DFT-r2SCAN gives Pd3SrH [Pm-3m, #221] a magnetic moment of 0.00 μB/atom.
r2SCAN+rVV10 predicts that BaCu2O2Br [I4/m] has a magnetic moment of 0.00 μB/atom.
r2SCAN+rVV10 gives ordered Ba0.5Sr0.5I2 [P21/m, #11] a magnetic moment of 0.00 μB/atom.
DFT-PBE predicts that Ni4Nb5P4 [I4/m, #87] has a magnetic moment of 0.00 μB/atom.
Experimentally, NiMnSi (phase not stated) has a saturation moment per atom of 0.837 μB (4.2 K, at 21.6 kOe). DFT-PBE gives NiMnSi [F-43m, #216] a magnetic moment of 1.00 μB/atom.
DFT-PBE gives YUO4 [Fddd] a magnetic moment of 0.17 μB/atom.
DFT-HSE06 predicts that ZnSO4 [F-43m, #216] has a magnetic moment of 0.00 μB/atom.
DFT-r2SCAN predicts that CrRb2Se2 [Ibam, #72] has a magnetic moment of 0.00 μB/atom.